First-principles data

Calculations on the tungsten-containing Σ = 13 (431)[-111] symmetrical tilt boundary in body-centred cubic Mo (GB solute coverage = 0.99 atoms nm⁻²) with RPBE (remark: the same calculation in r2SCAN missed its lab check; the solute's site lies off the boundary plane) yield a strongest-binding-site segregation energy, relative to the most stable site in bulk Mo (negative if bound) of 0.02 eV.